First-principles data

r2SCAN gives BaCa7N4Br4(0001) [#160] (remark: may be polar) a surface energy γ of 0.56 J/m^2.
r2SCAN predicts that Ba2Pt2Al [Fdd2] has an average surface energy of the equilibrium crystal shape of 0.63 J/m^2, a largest {hkl} Wulff area fraction of 27 %, a Wulff shape flatness of 1.02, an elongation of the Wulff shape of 1.08, a Wadell sphericity of the Wulff polyhedron of 0.97 and a ΔE_f (5 nm particle) of -0.723 eV per atom.